Simulation summary

Within DFT (r2SCAN), an O atom (bonded to 1 In, 1 Ga and 1 Zn at 1.83 to 2.09 Å) (the lower in coupling of 2 such) in amorphous InGaZnO4 of low density (4.75 g/cm³) (defect-free, quenched sample 7) (remark: such values missed their lab check; a learned potential made the glass) is found to have a quadrupole coupling C_Q of ¹⁷O of 4.09 MHz and a field-gradient asymmetry η of 0.75.